{"formula": "F_i in a-In-Zn-O (In:Zn = 1:3)", "case": "at a site where it rests at charge -1 as a fluoride ion, with F bonded to Zn at 2.03 Å, Zn at 2.07 Å, Fermi level at the conduction band minimum, against ½F2", "xc": "HSE06 (relaxed in HSE06)", "remark": "a learned potential made the glass; not checked against measurements; one site in one model", "formation energy (charge -1) [eV]": -2.73}
{"formula": "aqueous cleavage of the Si-H bond of Si(SiH3)(PH2)(OH)-H (a cluster model of silicon with phosphorus) by HF2⁻", "case": "3 further explicit waters, etchant at 1 mol/L, associative path", "xc": "ωB97M-V/C-PCM//B3LYP-D4", "remark": "this method missed its lab check", "Gibbs energy of the reactant complex relative to the separated reactants (25 °C) [kJ/mol]": 22.7, "Gibbs energy of the first transition state relative to the separated reactants (Si-F forms, 25 °C) [kJ/mol]": 52.4, "Gibbs energy of the intermediate relative to the separated reactants (adduct, 25 °C) [kJ/mol]": 29.9, "Gibbs energy of the second transition state relative to the separated reactants (Si-H breaks and H transfer, 25 °C) [kJ/mol]": 55.0, "Gibbs energy of the product complex relative to the separated reactants (25 °C) [kJ/mol]": -83.5}
{"formula": "ZnInGaO4", "sg": "R3m, #160", "case": "titanium substituting for zinc (TiZn), ordered model, charge +2, no free-carrier scattering, 1e20 defects/cm³, averaged over directions", "xc": "r²SCAN + T-matrix and Boltzmann transport", "remark": "this method missed its lab check on dopants that give free carriers; the defect's scattering is probably a little low; the real, disordered material conducts heat much less well; probably a little high, from the phonon mesh", "reduction of the lattice thermal conductivity at 300 K [%]": 13, "added thermal resistivity at 300 K [m K/kW]": 6.1}
{"formula": "cubic BN", "case": "nickel at an interstitial site (Ni(i)), neutral, 1e20 defects/cm³", "xc": "r²SCAN + T-matrix and Boltzmann transport", "remark": "this method missed its lab check; rough, as a distortion around the defect is nearly unstable", "lattice thermal conductivity at 200 K [W/(m K)]": 182, "lattice thermal conductivity at 400 K [W/(m K)]": 190, "lattice thermal conductivity at 600 K [W/(m K)]": 183}
{"formula": "bare W(110)", "case": "TiCl4 adsorbed, 1.13 nm² cell", "xc": "transition-state theory on r²SCAN+rVV10", "Arrhenius activation energy of molecular desorption (250 °C) [eV]": 3.68, "log10 of the prefactor of molecular desorption in s⁻¹ (250 °C)": 17.4, "log10 of the rate constant of molecular desorption in s⁻¹ (150 °C)": -26.5, "log10 of the rate constant of molecular desorption in s⁻¹ (250 °C)": -18.1, "log10 of the rate constant of molecular desorption in s⁻¹ (350 °C)": -12.4, "log10 of the rate constant of molecular desorption in s⁻¹ (450 °C)": -8.4}
{"formula": "HfO2 (polar orthorhombic, No. 29) doped with Mg and Ta on 6.25% and 12.5% of the cation sites respectively", "case": "stress-free, one quasi-random Hf26Ta4Mg2O64 cell, single domain, axis 1 the long one and 3 along the polarization as counted from fluorite", "xc": "HSE06", "remark": "not checked against measurements", "piezoelectric constant d33 [pm/V]": -1.9, "piezoelectric constant d31 [pm/V]": -7.0, "piezoelectric constant d32 [pm/V]": -1.2, "piezoelectric constant d15 [pm/V]": -5.0, "piezoelectric constant d24 [pm/V]": 5.4, "piezoelectric constant d33,f of a clamped film (along c) [pm/V]": -3.70}
{"formula": "pristine aluminum (111) substrate", "case": "O atom (in C5MoO5; bonded to C; one of 5 alike) of the adsorbed product of the step Mo(CO)6 → Mo(CO)5* + CO*, coverage 0.91 per nm²", "xc": "RPBE ΔSCF on r²SCAN+rVV10 geometries", "remark": "its lab check passed, but had no case like this; the product may have lower forms", "core-level O 1s binding energy (from the Fermi level, calibrated to one measured line) [eV]": 532.67}
{"formula": "α-cristobalite SiO2(101) with 4.9 Q³ silanols/nm²", "case": "N atom (in C6H18N3O3Sn; bonded to 2 C and Sn; accepting an H bond from O; one of 3 alike) of the adsorbed product of the step O-Sn(NMe2)3* + O3 → O-Sn(NMe2)2(NMeCH2-OOOH)* (earlier: Sn(NMe2)4 binds at O-H and loses NMe2 as HNMe2), coverage 0.61 per nm²", "xc": "PBEsol ΔSCF on r²SCAN+rVV10 geometries", "remark": "its lab check passed, but had no case like this; the product may have lower forms", "core-level N 1s binding energy (from the vacuum level of the adsorbate-free surface, calibrated to one measured line) [eV]": 404.70}
{"formula": "TiSi2", "sg": "Fddd, #70", "case": "free-standing 1.21 nm diameter [100] nanowire, with a the shortest axis and c the longest, 39 atoms per repeat, as Ti13Si26", "xc": "r²SCAN", "remark": "this method missed its lab check on elements' work functions; partly reconstructed from the ideal cut", "work function [eV]": 4.18}
{"formula": "(100)-oriented TiO2/ZrO2 superlattice in the rutile structure", "case": "3 and 3 cation planes in turn, stress-free, space group P2, the ideal rutile cell's axes, single domain at 0 K and fixed strain", "xc": "r²SCAN+rVV10 with PBEsol's Born charges and ε∞", "remark": "this method missed its lab check; the cell is polar, so this may be a frozen ferroelectric's response; undoped rutile TiO2 comes out much too soft", "permittivity between fields of ±1 MV/cm (normal to the layers)": 44.1, "polarization induced by 1 MV/cm (normal to the layers) [μC/cm²]": 3.81, "energy density stored at 1 MV/cm (normal to the layers) [J/cm³]": 1.90}
{"formula": "SiH2Cl2/β-Mo2N(001) adsorption system, bare surface", "case": "coverage 0.69 per nm², intact", "xc": "r²SCAN+rVV10", "remark": "the surface is metastable, as it has a lower form; at best metastable, as a reacted form is lower in r2SCAN+rVV10", "shortest bond from adsorbate Cl to surface Mo [Å]": 2.70, "shortest bond from adsorbate H to surface Mo [Å]": 2.04, "shortest bond from adsorbate Si to surface N [Å]": 1.73, "largest change in Si-H bond length on adsorption [Å]": 0.125, "largest change in Si-Cl bond length on adsorption [Å]": 0.121}
{"formula": "reaction MoH2Cp2(g) + 2/3 Si3H8(g) → MoSi2(s) + CpH(g) + 5/2 C2H2(g) + 19/6 H2(g)", "xc": "r²SCAN+rVV10//rev-vdW-DF2", "remark": "this method missed its lab check, putting depositions too far uphill", "electronic reaction energy [eV]": 3.90, "reaction free energy with each gas at 1 bar (200 °C) [eV]": 0.36, "reaction free energy with each gas at 1 bar (300 °C) [eV]": -0.31, "reaction free energy with each gas at 1 bar (400 °C) [eV]": -0.99}
{"formula": "diamond cubic Si", "sg": "Fd-3m", "case": "As on Si's site next to interstitial N, charge +1, spin 1/2, about C1 symmetry, nucleus: Si with 4 Si at 2.33 to 2.36 Å, 3.72 Å from the atom with the most spin, the higher in isotropic coupling's size of 2 such", "xc": "HSE06", "remark": "this charge is never the stable one", "net spin on the atom (in its Voronoi cell) [electrons]": 0.031, "net s spin on the atom (in its PAW sphere) [electrons]": 0.003, "net p spin on the atom (in its PAW sphere) [electrons]": 0.010, "net d spin on the atom (in its PAW sphere) [electrons]": 0.001}
{"formula": "HfZrO4", "sg": "Pc, #7", "case": "antimony substituting for hafnium (SbHf), polar orthorhombic phase, Hf and Zr in alternate (001) planes, charge -2, spin 1/2, about C1 symmetry, nucleus: O with 2 Zr at 2.11 to 2.16 Å, 1 Hf at 2.19 Å and 1 Sb at 2.36 Å, 5.43 Å from the atom with the most spin", "xc": "r²SCAN on HSE06 geometries", "remark": "this charge is never the stable one; a lower, rearranged state exists", "quadrupole coupling eQVzz/h of ¹⁷O [MHz]": -0.77, "net spin on the atom (in its Voronoi cell) [electrons]": 0.007}
{"formula": "Ta", "sg": "Im-3m, #229", "case": "in biaxial tension in (110), equal strains in the plane, free along its normal", "xc": "r²SCAN", "remark": "past the first instability in r2SCAN", "lowest phonon frequency (over a small supercell's wavevectors without the translations, negative if imaginary, at 8% biaxial strain) [THz]": -0.69, "lowest phonon frequency (over a small supercell's wavevectors without the translations, negative if imaginary, at 12% biaxial strain) [THz]": -1.66}
{"formula": "surface reaction HfNCl2_ads → HfCl2_ads + N_ads on HfN(100) terminated by both Hf and N atoms", "xc": "rev-vdW-DF2", "Hf-N distance in the transition state (breaking bond) [Å]": 2.84, "magnitude of the transition state's imaginary frequency (rigid slab) [cm-1]": 90, "net Bader charge on the adsorbate in the transition state [e]": -1.42, "zero-point correction to the forward barrier [eV]": -0.04}
{"formula": "α-Al2O3", "case": "sulfur substituting for oxygen (SO), net spin 1 μB at charge +3 and 0 μB at charge +2, in a metastable form at charge +2", "xc": "HISS", "remark": "it has rearranged away from the named sites; one charge is never the lowest (negative U); one vibration describes it poorly; such values missed their lab check", "Huang Rhys factor (charge +3, from the geometry of charge +2)": 61, "effective phonon energy (charge +3, along the +3/+2 configuration coordinate) [meV]": 28, "Huang Rhys factor (charge +2, from the geometry of charge +3)": 80, "effective phonon energy (charge +2, along the +3/+2 configuration coordinate) [meV]": 34, "emission width at 0 K (electron capture at charge +3) [eV]": 0.67}
{"formula": "reaction Cu(acac)2* → Cu(acac)* + acac* on Al-terminated θ-CuAl2(001) precovered with 15.9 Al per nm²", "case": "1.83 nm² cell, acac: acetylacetonate", "xc": "harmonic transition-state theory on r²SCAN+rVV10//rev-vdW-DF2", "remark": "the same calculation in rev-vdW-DF2 missed its lab check on clean surfaces' barriers; a bond is so stretched that an adsorbate may be little more than its pieces; an adsorbed state may be short-lived; it may split as it lands; the saddle is mainly another motion than the bond's breaking; may be too fast, as any rise to the separated fragments isn't counted", "log10 of the forward rate constant in s⁻¹ (200 °C)": 11.9, "log10 of the forward rate constant in s⁻¹ (300 °C)": 12.0, "log10 of the forward rate constant in s⁻¹ (400 °C)": 12.1}
{"formula": "Pca2_1 ZrO2:(Y,Sc) with 6.25% Y and 6.25% Sc on the cation sublattice and 3.12% charge-compensating V_O on the O sublattice", "case": "stress-free, one quasi-random Zr28Y2Sc2O62 cell, single domain, axis 1 the long one and 3 along the polarization as counted from fluorite", "xc": "r²SCAN+rVV10", "remark": "not checked against measurements; a more distorted form of the stress-free polar phase is lower", "piezoelectric constant e33 [C/m²]": -1.06, "piezoelectric constant e31 [C/m²]": -0.33, "piezoelectric constant e32 [C/m²]": -1.62, "piezoelectric constant e15 [C/m²]": 0.02, "piezoelectric constant e24 [C/m²]": 0.77}
{"formula": "B3-type AlN with cation-site occupancies of 25% Mg and 25% Hf", "case": "stress-free, one quasi-random Al24Mg12Hf12N48 cell", "xc": "r²SCAN+rVV10", "remark": "not checked against measurements", "lattice constant a [Å]": 4.588}
{"formula": "H2S on unpassivated, bare Pt(111)", "case": "coverage 0.94 per nm², intact", "xc": "RPA@PBEsol//r²SCAN+rVV10", "remark": "this method missed its lab check", "adsorption energy (negative if bound) [eV]": -0.96}
{"formula": "inward diffusion of O at the Co/Si-terminated CoSi(100) surface", "case": "1.3 O atoms/nm², from its most stable site up to 2.15 Å deep to that 2.15 to 4.3 Å deep", "xc": "RPBE + harmonic transition-state theory on rescaled rev-vdW-DF2 geometries and vibrations", "remark": "not checked against measurements; a lower route may have been missed", "log10 of the rate constant in s⁻¹ (200 °C)": -1.4, "log10 of the rate constant in s⁻¹ (300 °C)": 1.2, "log10 of the rate constant in s⁻¹ (400 °C)": 3.0}
{"formula": "NiAl", "sg": "Pm-3m, #221", "case": "copper substituting for nickel (CuNi)", "xc": "RPBE on r²SCAN geometries", "remark": "not checked against measurements", "solution energy (against bulk Cu and bulk Ni) [eV]": 0.76}
{"formula": "B2 adsorbate on CoSi2(111), Si-terminated", "xc": "rev-vdW-DF2", "remark": "this method missed its lab check", "formation energy (against BH3(g) and H2(g)) [eV]": -1.19}